Computed values

Task: estimate the r2SCAN result for tetragonal Ta4Pt in I4/m.
Answer: lattice constant a 7.135 Å, lattice constant c 3.412 Å, density 17.57 g/cm³, mean distance to the nearest neighbour 2.824 Å and shortest distance between two atoms 2.818 Å

Q: What does PBEsol give for tetragonal PtPd2Al(101) surface in I4/mcm (d_slab = 8.9 Å)?
A: The density of states within about 0.2 eV of the Fermi level is 0.657 states/eV per atom.